ZrNiGa in P-62m by PET-OMat-S (machine-learned potential) => volume 15.8 Å³/atom
AgCd2GaO4 in I-42m, N substituting for O, 1 in 16 by rMS-RPBEl => density of states within about 0.4 eV of the Fermi level 0.285 states/eV per atom
NbTa2ZrN4 in P4mm, No. 99, Hf(Zr), sublattice concentration 1/4 by r2SCAN+SOC => substitution energy 0.03 eV
La2Zn3Al6 in P31m, Lu substituting for La, 1 in 6 by rev-vdW-DF2 => density of states within about 0.4 eV of the Fermi level 0.284 states/eV per atom
Au5CuNi3 in Fmm2 by EAM (force field) => shear modulus (Hill average) 34.15 GPa, Young's modulus (Hill average) 94.88 GPa, highest zone-centre vibration of the computed cell 178.1 cm⁻¹, energy of mixing from Au5Cu4 and Au5Ni4 in the I4/mmm structure 0.605 meV/atom, Poisson's ratio (Hill average) 0.389, longitudinal speed of sound in a polycrystal 3.486 km/s
ordered Cd0.5Hg0.5Se0.5Te0.5 in P3m1, No. 156 by HSE => computed gap between filled and empty levels 0.016 eV
VMoS3Se in P1, No. 1, Ta(Mo) (next to 4 S and 2 Se), sublattice concentration 1/4 by r²SCAN (remark: doubtful: it includes the strain energy of another functional's geometry) => substitution energy -0.74 eV
Zn4NiRh3 in P4/mmm, No. 123, Mn(Ni), sublattice concentration 1/4 by r2SCAN+rVV10 => substitution energy 0.06 eV
Mn2GdSi2 in I4/mmm, No. 139 by HSE (remark: doubtful: it includes the strain energy of another functional's geometry) => energy of formation -0.30 eV/atom
InLa2SrN in P4/mmm, No. 123, v(Sr)⁰, relative to the pure elements, supercell of 30 atoms by SevenNet-0 (machine-learned potential) => defect formation energy 1.26 eV
Cu3BaO4 in Cmmm, No. 65 by SOGGA => density of states within about 0.4 eV of the Fermi level 0.341 states/eV per atom, spin polarisation near the Fermi level 3.78 %, largest spin moment on one atom 0.156 μB
fergusonite yttrium niobate, vanadium atom occupying an Y lattice site, sublattice concentration 1/8 by HSE => lattice constant a 6.975 Å, lattice constant b 10.92 Å, lattice constant c 5.028 Å, mean distance from the doped site to its 8 nearest neighbours 2.281 Å, change in volume per atom -1.876 %